At the HSE06 on r2SCAN geometries level, an O atom (bonded to 1 In and 2 Zn; to 1 In, 2 Ga and 1 Zn without the defect; 2.73 Å from the defect) at an O vacancy (charge 0; the missing O was bonded to 2 In and 2 Zn; nearest metals In at 1.8 Å, In at 2.2 Å, Zn at 2.5 Å and Zn at 2.6 Å) in a-InGaZnO4 at a low density of 5.24 g/cm³ (remark: such values missed their lab check; a learned potential made the glass) shows a C_Q (e²qQ/h) of ¹⁷O of 4.65 MHz.
According to LAK on r2SCAN geometries, an O atom (bonded to 2 Ga and 1 Zn; 2.65 Å from the defect) at interstitial H (charge -1; as a hydroxyl; nearest metals Zn at 2.4 Å, Zn at 2.4 Å, Zn at 2.5 Å, Ga at 2.8 Å and In at 3.0 Å) in amorphous In-Ga-Zn oxide (In:Ga:Zn = 1:1:2) (remark: such values missed their lab check; a learned potential made the glass; it may ionize in a larger cell; metals trap two of the electrons, and in HSE06 such forms are almost never as stable as charge +1) has a C_Q (e²qQ/h) of ¹⁷O of -3.79 MHz.